First-principles data

At the WC level, Nb2WMo [Pmm2, no. 25] (at 8 GPa) shows a density of states within about 0.2 eV of the Fermi level of 0.561 states/eV per atom.
According to vdW-DF-cx, Si4GeSn3 [Cm, no. 8] (+2% uniaxial strain along [100]) has a density of states within about 0.2 eV of the Fermi level of 0.032 states/eV per atom.
At the WC level, BiSbTe3 [R3m, no. 160] (remark: doubtful: the k-mesh, or the interpolation on it, may be too coarse) shows a density of states within about 0.2 eV of the Fermi level of 0.472 states/eV per atom.
According to DFT-PBE, TaNbC [P2/m, no. 10] (+0.5% biaxial strain in the (001) plane) has a density of states within about 0.2 eV of the Fermi level of 0.309 states/eV per atom.
According to DFT (LDA), PbSi2 [P3m1, no. 156] has a density of states within about 0.2 eV of the Fermi level of 0.110 states/eV per atom.
At the PW91 level, cubic Laves phase ZrZn2 shows a density of states within about 0.2 eV of the Fermi level of 1.277 states/eV per atom.
According to DFT-PBE, SnSi3C2Ge2 [Cm, no. 8] has a density of states within about 0.2 eV of the Fermi level of 0.244 states/eV per atom.
According to DFT-PBE, Pd4Se [P-421c, no. 114] (+1% uniaxial strain along [001]) has a density of states within about 0.2 eV of the Fermi level of 0.492 states/eV per atom, an energy relative to the unstrained cell of 0.345 meV/atom and a uniaxial stress, positive in tension of 0.679 GPa.
At the DFT-PBEsol level, zirconium nitride (ZrN) [Fm-3m, no. 225] (on the lattice of TiN) shows a density of states within about 0.2 eV of the Fermi level of 0.255 states/eV per atom and a mean Fermi velocity of 12.31 10⁵ m/s.
At the vdW-DF-cx level, Cs2PdAgF6 [Fm-3m, no. 225] shows a density of states within about 0.2 eV of the Fermi level of 0.397 states/eV per atom.
According to DFT-r2SCAN, PtNi3Pb4 [R3m, no. 160] has a density of states within about 0.2 eV of the Fermi level of 0.497 states/eV per atom.
At the DFT-PBE level, TaTiCN [P4/mmm, no. 123] (+1.8% shear strain between [001] and [100]) shows a density of states within about 0.2 eV of the Fermi level of 0.352 states/eV per atom, a mean Fermi velocity of 7.840 10⁵ m/s, an energy relative to the unstrained cell of 1.681 meV/atom and a shear stress of 2.865 GPa.
At the WC level, Al2Cu [C2/m, no. 12] shows a density of states within about 0.2 eV of the Fermi level of 0.306 states/eV per atom.
According to DFT-PBE, tantalum nitride (TaN) [P63/mmc, no. 194] has a density of states within about 0.2 eV of the Fermi level of 0.161 states/eV per atom.
At the DFT-PBEsol level, W2MoGe2Si4 [Cm] (-3% uniaxial strain along [010]) shows a density of states within about 0.2 eV of the Fermi level of 0.169 states/eV per atom, an energy relative to the unstrained cell of 14.68 meV/atom and a uniaxial stress, positive in tension of -11.31 GPa.
According to DFT-PBEsol, CaIn2Si2 [P4mm, no. 99] (+2% biaxial strain in the (001) plane) has a density of states within about 0.2 eV of the Fermi level of 0.204 states/eV per atom, an energy relative to the unstrained cell of 5.963 meV/atom and a mean in-plane stress, positive in tension of 1.866 GPa.
According to MS2, B2 HfRu [Pm-3m, no. 221] has a density of states within about 0.2 eV of the Fermi level of 0.195 states/eV per atom and a mean Fermi velocity of 8.464 10⁵ m/s.
According to SCAN, indium arsenide (InAs) [P4/mmm, no. 123] (remark: doubtful) has a density of states within about 0.2 eV of the Fermi level of 0.423 states/eV per atom and a mean Fermi velocity of 12.32 10⁵ m/s.
At the PBE+D3(BJ) level, AgScOSe [Pmm2] (on the lattice of AgAlOSe) (remark: doubtful) shows a density of states within about 0.2 eV of the Fermi level of 0.216 states/eV per atom.
At the RPBE level, Ni4SiGe [P-6m2, no. 187] (on the lattice of Pd4SiGe) shows a density of states within about 0.2 eV of the Fermi level of 0.876 states/eV per atom.
At the DFT-PBEsol level, Hf3Ge2 [P4/mbm, no. 127] (+1.2% uniaxial strain along [110]) shows a density of states within about 0.2 eV of the Fermi level of 0.683 states/eV per atom, an energy relative to the unstrained cell of 1.775 meV/atom and a uniaxial stress, positive in tension of 2.362 GPa.
At the DFT-PBEsol level, TiMo4 [R-3m, no. 166] (at 4 GPa) shows a density of states within about 0.2 eV of the Fermi level of 0.891 states/eV per atom.
According to DFT-PBE, Hf3Zr [Pmm2, no. 25] (+2.4% biaxial strain in the (010) plane, other dimensions held) has a density of states within about 0.2 eV of the Fermi level of 0.816 states/eV per atom and a mean Fermi velocity of 3.453 10⁵ m/s.
According to DFT-r2SCAN, HfZrWC [P-6m2, no. 187] has a density of states within about 0.2 eV of the Fermi level of 0.809 states/eV per atom.